Calculations on Al₅PAs₄ [#119] with r2SCAN yield a volume of 22 Å³ per atom.